Relaxed structures from a DFT study of the etch step (*O)3SiF + HF(g) + NH3(g) → (*O)2SiF2 + *OH + NH3(g) (HF breaking the Si-O back bond, with NH3 as the proton's relay) on α-quartz SiO2(10-10) with 7.6 vicinal silanols per nm²

They can include metastable forms, forms that only their symmetry keeps from distorting, and reference structures, such as a clean host or a free molecule. Many lattices were held, and may come from another functional. Learned potentials proposed many of the starting structures, and made any amorphous part.

A slab (2 F, 23 H, 1 N, 69 O and 30 Si atoms), relaxed in r2SCAN+rVV10 with the first 50 atoms held:
125
Lattice="11.1211 0 0 0.9374 11.7659 0 0 0 25" pbc="T T F"
O 2.27 1.44 6
O 9.13 3.794 6
O 4.869 6.147 6
O 11.729 8.5 6
O 7.468 10.853 6
H 9.507 0.821 6.15
H 1.326 1.627 6.058
H 5.245 3.174 6.15
H 8.186 3.98 6.058
H 0.985 5.527 6.15
H 3.925 6.333 6.058
H 7.845 7.88 6.15
H 10.785 8.686 6.058
H 3.584 10.234 6.15
H 6.524 11.04 6.058
O 10.154 1.363 6.607
O 5.893 3.716 6.607
O 1.633 6.069 6.607
O 8.493 8.422 6.607
O 4.232 10.776 6.607
Si 2.844 0.477 7.166
Si 9.704 2.83 7.166
Si 5.443 5.183 7.166
Si 1.182 7.536 7.166
Si 8.042 9.889 7.166
O 4.239 1.069 7.729
O 11.099 3.422 7.729
O 6.838 5.776 7.729
O 2.577 8.129 7.729
O 9.437 10.482 7.729
O 1.736 0.404 8.335
O 8.596 2.757 8.335
O 4.335 5.111 8.335
O 11.195 7.464 8.335
O 6.935 9.817 8.335
O 6.589 1.14 8.897
O 2.328 3.493 8.897
O 9.188 5.846 8.897
O 4.928 8.199 8.897
O 11.788 10.553 8.897
Si 5.005 1.33 9.123
Si 0.744 3.684 9.123
Si 7.604 6.037 9.123
Si 3.343 8.39 9.123
Si 10.203 10.743 9.123
Si 8.002 1.723 9.425
Si 3.741 4.076 9.425
Si 10.601 6.429 9.425
Si 6.34 8.782 9.425
Si 2.079 11.135 9.425
O 9.007 0.482 9.649
O 4.747 2.836 9.651
O 0.485 5.191 9.651
O 7.342 7.543 9.656
O 3.084 9.895 9.656
O 4.432 0.276 10.211
O 0.213 2.635 10.23
O 7.072 4.992 10.228
O 2.786 7.345 10.217
O 9.622 9.687 10.2
O 0.941 0.149 10.823
O 7.825 2.512 10.818
O 3.552 4.866 10.815
O 10.384 7.211 10.817
O 6.118 9.559 10.823
Si 0.707 1.644 11.41
Si 7.526 3.989 11.405
Si 3.185 6.325 11.397
Si 10.038 8.682 11.386
Si 5.851 11.052 11.388
O 2.108 2.186 12.016
O 7.214 11.632 12.014
O 8.869 4.549 12.123
O 11.365 9.26 12.105
O 4.494 6.899 12.167
O 6.289 3.901 12.432
O 1.912 6.202 12.378
O 8.793 8.558 12.409
O 10.674 1.598 12.531
O 4.663 10.947 12.494
O 9.614 11.716 13.043
O 2.627 9.329 13.202
O 4.4 2.28 13.324
Si 7.114 0.193 13.36
Si 2.804 2.518 13.447
O 6.865 6.98 13.371
O 11.175 4.657 13.461
Si 9.583 4.887 13.537
Si 5.28 7.202 13.536
Si 1.049 9.596 13.453
Si 10.046 0.605 13.649
Si 4.056 9.955 13.596
Si 5.842 2.93 13.653
Si 1.534 5.279 13.661
Si 8.319 7.649 13.664
O 6.905 1.73 13.805
O 2.601 4.086 13.788
O 9.361 6.446 13.904
O 11.994 11.127 13.898
O 5.064 8.758 13.961
O 7.55 10.973 14.546
O 2.123 1.682 14.638
O 8.996 3.943 14.73
O 11.712 8.594 14.668
O 4.761 6.255 14.763
H 2.44 0.812 14.904
H 8.094 9.509 14.853
F 3.881 10.79 14.939
H 9.539 2.272 15.044
O 5.968 3.782 15.027
H 8.052 3.992 14.96
H 5.514 4.648 15.044
O 1.773 6.171 14.999
H 3.802 6.229 14.951
H 1.34 7.052 14.997
O 8.363 8.557 15.005
H 10.806 8.663 14.999
O 9.8 1.332 15.052
H 7.074 11.322 15.36
H 6.868 8.633 16.522
H 5.233 8.719 16.51
F 6.305 11.478 16.648
H 6.162 10.434 16.841
N 6.064 9.066 16.977
H 6.037 8.764 17.945

A slab (2 F, 20 H, 69 O and 30 Si atoms), relaxed in r2SCAN+rVV10 with the first 50 atoms held:
121
Lattice="11.1211 0 0 0.9374 11.7659 0 0 0 25" pbc="T T F"
O 2.27 1.44 6
O 9.13 3.794 6
O 4.869 6.147 6
O 11.729 8.5 6
O 7.468 10.853 6
H 9.507 0.821 6.15
H 1.326 1.627 6.058
H 5.245 3.174 6.15
H 8.186 3.98 6.058
H 0.985 5.527 6.15
H 3.925 6.333 6.058
H 7.845 7.88 6.15
H 10.785 8.686 6.058
H 3.584 10.234 6.15
H 6.524 11.04 6.058
O 10.154 1.363 6.607
O 5.893 3.716 6.607
O 1.633 6.069 6.607
O 8.493 8.422 6.607
O 4.232 10.776 6.607
Si 2.844 0.477 7.166
Si 9.704 2.83 7.166
Si 5.443 5.183 7.166
Si 1.182 7.536 7.166
Si 8.042 9.889 7.166
O 4.239 1.069 7.729
O 11.099 3.422 7.729
O 6.838 5.776 7.729
O 2.577 8.129 7.729
O 9.437 10.482 7.729
O 1.736 0.404 8.335
O 8.596 2.757 8.335
O 4.335 5.111 8.335
O 11.195 7.464 8.335
O 6.935 9.817 8.335
O 6.589 1.14 8.897
O 2.328 3.493 8.897
O 9.188 5.846 8.897
O 4.928 8.199 8.897
O 11.788 10.553 8.897
Si 5.005 1.33 9.123
Si 0.744 3.684 9.123
Si 7.604 6.037 9.123
Si 3.343 8.39 9.123
Si 10.203 10.743 9.123
Si 8.002 1.723 9.425
Si 3.741 4.076 9.425
Si 10.601 6.429 9.425
Si 6.34 8.782 9.425
Si 2.079 11.135 9.425
O 9.011 0.486 9.644
O 4.745 2.837 9.645
O 0.487 5.191 9.654
O 7.341 7.542 9.655
O 3.081 9.893 9.652
O 0.229 2.633 10.232
O 7.053 4.986 10.212
O 2.811 7.336 10.221
O 9.578 9.683 10.172
O 4.475 0.3 10.263
O 0.961 0.157 10.819
O 7.785 2.494 10.819
O 3.59 4.871 10.826
O 10.367 7.215 10.809
O 6.106 9.571 10.816
Si 0.78 1.659 11.398
Si 7.512 3.982 11.386
Si 3.247 6.333 11.402
Si 9.899 8.659 11.372
Si 5.848 11.042 11.432
O 2.199 2.206 11.961
O 8.889 4.514 12.047
O 4.496 6.973 12.218
O 11.106 9.26 12.229
O 7.193 11.533 12.173
O 8.584 8.47 12.293
O 6.3 3.925 12.442
O 1.965 6.263 12.395
O 4.654 10.936 12.544
O 10.832 1.648 12.591
O 8.761 0.116 12.824
H 2.299 8.082 12.904
Si 7.252 0.25 13.348
O 11.189 4.666 13.348
O 2.348 8.98 13.268
O 4.407 2.323 13.352
Si 2.811 2.562 13.428
Si 9.596 4.868 13.457
O 6.795 6.985 13.524
Si 10.109 0.618 13.604
Si 1.517 5.307 13.648
Si 5.215 7.258 13.644
Si 8.28 7.621 13.643
Si 0.838 9.508 13.57
Si 5.851 2.965 13.67
O 6.901 1.75 13.808
O 2.602 4.13 13.771
O 9.335 6.418 13.803
O 11.972 11.086 13.879
Si 4.589 10.325 14.028
O 5.026 8.8 14.116
O 2.101 1.758 14.623
H 2.004 0.802 14.675
O 9.035 3.919 14.657
O 8.143 11.07 14.686
O 4.645 6.263 14.796
O 11.403 8.608 14.813
F 3.277 10.713 14.812
H 8.113 4.021 14.949
H 8.363 9.501 14.87
F 5.61 11.157 14.93
O 9.795 1.304 15.016
H 9.554 2.249 15.009
O 5.987 3.813 15.043
O 1.646 6.193 14.996
O 8.545 8.531 14.951
H 10.449 8.611 15.031
H 5.5 4.659 15.089
H 3.709 6.312 15.059
H 1.132 7.027 15.061
H 7.399 11.251 15.273

A slab (2 F, 23 H, 1 N, 69 O and 30 Si atoms), relaxed in r2SCAN+rVV10 with the first 50 atoms held:
125
Lattice="11.1211 0 0 0.9374 11.7659 0 0 0 25" pbc="T T F"
O 2.27 1.44 6
O 9.13 3.794 6
O 4.869 6.147 6
O 11.729 8.5 6
O 7.468 10.853 6
H 9.507 0.821 6.15
H 1.326 1.627 6.058
H 5.245 3.174 6.15
H 8.186 3.98 6.058
H 0.985 5.527 6.15
H 3.925 6.333 6.058
H 7.845 7.88 6.15
H 10.785 8.686 6.058
H 3.584 10.234 6.15
H 6.524 11.04 6.058
O 10.154 1.363 6.607
O 5.893 3.716 6.607
O 1.633 6.069 6.607
O 8.493 8.422 6.607
O 4.232 10.776 6.607
Si 2.844 0.477 7.166
Si 9.704 2.83 7.166
Si 5.443 5.183 7.166
Si 1.182 7.536 7.166
Si 8.042 9.889 7.166
O 4.239 1.069 7.729
O 11.099 3.422 7.729
O 6.838 5.776 7.729
O 2.577 8.129 7.729
O 9.437 10.482 7.729
O 1.736 0.404 8.335
O 8.596 2.757 8.335
O 4.335 5.111 8.335
O 11.195 7.464 8.335
O 6.935 9.817 8.335
O 6.589 1.14 8.897
O 2.328 3.493 8.897
O 9.188 5.846 8.897
O 4.928 8.199 8.897
O 11.788 10.553 8.897
Si 5.005 1.33 9.123
Si 0.744 3.684 9.123
Si 7.604 6.037 9.123
Si 3.343 8.39 9.123
Si 10.203 10.743 9.123
Si 8.002 1.723 9.425
Si 3.741 4.076 9.425
Si 10.601 6.429 9.425
Si 6.34 8.782 9.425
Si 2.079 11.135 9.425
O 9.007 0.483 9.649
O 4.747 2.836 9.653
O 0.483 5.189 9.652
O 7.343 7.543 9.654
O 3.086 9.896 9.654
O 4.436 0.277 10.211
O 0.213 2.636 10.232
O 7.075 4.989 10.227
O 2.765 7.337 10.198
O 9.638 9.694 10.216
O 0.942 0.149 10.823
O 7.833 2.512 10.82
O 3.542 4.863 10.814
O 10.387 7.214 10.817
O 6.118 9.559 10.822
Si 0.711 1.643 11.404
Si 7.537 3.992 11.404
Si 3.169 6.327 11.385
Si 10.057 8.685 11.405
Si 5.865 11.054 11.382
O 2.105 2.179 12.023
O 7.245 11.621 11.992
O 8.883 4.553 12.117
O 4.476 6.916 12.133
O 11.381 9.259 12.128
O 6.308 3.897 12.439
O 1.904 6.199 12.374
O 8.816 8.566 12.435
O 10.668 1.584 12.523
O 4.711 10.985 12.516
O 2.664 9.387 13.111
O 9.606 11.692 13.106
O 4.404 2.291 13.32
O 6.854 6.954 13.257
Si 7.091 0.171 13.367
Si 2.806 2.524 13.449
O 11.178 4.668 13.475
Si 9.589 4.903 13.533
Si 5.281 7.199 13.497
Si 1.093 9.581 13.469
Si 10.061 0.582 13.632
Si 8.275 7.634 13.646
Si 4.086 9.961 13.582
Si 5.85 2.926 13.652
Si 1.54 5.294 13.673
O 6.907 1.715 13.809
O 2.592 4.083 13.797
O 9.336 6.449 13.919
O 5.085 8.755 13.92
O 12.003 11.121 13.929
O 2.141 1.681 14.65
O 7.45 11.078 14.616
O 9.003 3.926 14.712
O 4.781 6.219 14.702
O 0.717 8.589 14.687
H 7.584 10.096 14.668
H 2.386 0.764 14.815
H 8.057 3.99 14.937
F 3.881 10.79 14.927
O 9.818 1.379 15.029
H 9.573 2.332 14.95
O 5.985 3.767 15.035
H 5.542 4.642 15.041
O 1.786 6.184 15.001
H 3.837 6.242 14.953
H 1.379 7.086 14.989
O 8.067 8.536 14.97
H 11.148 8.882 15.367
H 8.879 8.751 15.537
H 8.905 0.533 16.284
F 10.051 9.287 16.277
H 8.324 11.613 16.271
H 9.639 10.625 16.654
N 9.223 11.62 16.773
H 8.164 0.103 17.748

A slab (1 F, 19 H, 69 O and 30 Si atoms), relaxed in r2SCAN+rVV10 with the first 50 atoms held:
119
Lattice="11.1211 0 0 0.9374 11.7659 0 0 0 25" pbc="T T F"
O 2.27 1.44 6
O 9.13 3.794 6
O 4.869 6.147 6
O 11.729 8.5 6
O 7.468 10.853 6
H 9.507 0.821 6.15
H 1.326 1.627 6.058
H 5.245 3.174 6.15
H 8.186 3.98 6.058
H 0.985 5.527 6.15
H 3.925 6.333 6.058
H 7.845 7.88 6.15
H 10.785 8.686 6.058
H 3.584 10.234 6.15
H 6.524 11.04 6.058
O 10.154 1.363 6.607
O 5.893 3.716 6.607
O 1.633 6.069 6.607
O 8.493 8.422 6.607
O 4.232 10.776 6.607
Si 2.844 0.477 7.166
Si 9.704 2.83 7.166
Si 5.443 5.183 7.166
Si 1.182 7.536 7.166
Si 8.042 9.889 7.166
O 4.239 1.069 7.729
O 11.099 3.422 7.729
O 6.838 5.776 7.729
O 2.577 8.129 7.729
O 9.437 10.482 7.729
O 1.736 0.404 8.335
O 8.596 2.757 8.335
O 4.335 5.111 8.335
O 11.195 7.464 8.335
O 6.935 9.817 8.335
O 6.589 1.14 8.897
O 2.328 3.493 8.897
O 9.188 5.846 8.897
O 4.928 8.199 8.897
O 11.788 10.553 8.897
Si 5.005 1.33 9.123
Si 0.744 3.684 9.123
Si 7.604 6.037 9.123
Si 3.343 8.39 9.123
Si 10.203 10.743 9.123
Si 8.002 1.723 9.425
Si 3.741 4.076 9.425
Si 10.601 6.429 9.425
Si 6.34 8.782 9.425
Si 2.079 11.135 9.425
O 9.007 0.483 9.646
O 4.747 2.836 9.652
O 0.484 5.191 9.653
O 7.345 7.544 9.654
O 3.084 9.895 9.657
O 4.444 0.274 10.211
O 0.212 2.636 10.23
O 7.07 4.993 10.225
O 2.765 7.339 10.202
O 9.65 9.697 10.228
O 0.935 0.148 10.824
O 7.827 2.515 10.815
O 3.538 4.862 10.814
O 10.375 7.208 10.819
O 6.124 9.559 10.823
Si 0.693 1.643 11.412
Si 7.52 3.988 11.402
Si 3.171 6.325 11.384
Si 10.06 8.68 11.406
Si 5.896 11.061 11.384
O 2.087 2.18 12.036
O 7.282 11.624 11.971
O 8.863 4.549 12.122
O 4.482 6.912 12.129
O 11.403 9.203 12.138
O 6.283 3.905 12.427
O 1.908 6.201 12.379
O 8.825 8.573 12.448
O 10.637 1.592 12.513
O 4.737 10.989 12.519
O 2.694 9.38 13.121
O 9.626 11.663 13.132
O 6.871 6.95 13.248
O 4.401 2.285 13.312
Si 7.108 0.159 13.378
O 11.174 4.637 13.444
Si 1.125 9.631 13.428
Si 2.806 2.517 13.455
Si 9.585 4.865 13.533
Si 5.294 7.194 13.486
Si 5.853 2.912 13.638
Si 8.302 7.601 13.625
Si 4.123 9.966 13.586
Si 10.058 0.605 13.662
Si 1.527 5.272 13.658
O 6.926 1.72 13.755
O 2.595 4.083 13.801
O 9.365 6.43 13.911
O 5.108 8.747 13.916
O 0.938 11.158 13.879
O 7.394 11.073 14.576
O 2.149 1.682 14.661
O 9.001 3.929 14.731
O 4.804 6.216 14.696
O 11.771 8.686 14.7
H 7.66 10.155 14.763
H 2.423 0.781 14.861
H 8.05 3.951 14.943
F 3.895 10.773 14.938
O 5.997 3.751 15.021
H 5.552 4.623 15.033
O 1.723 6.175 14.994
H 3.865 6.232 14.952
H 1.314 7.063 14.962
O 8.133 8.487 14.991
O 9.869 1.342 15.07
H 9.583 2.274 15.062
H 11.765 9.163 15.537
H 8.73 8.283 15.714
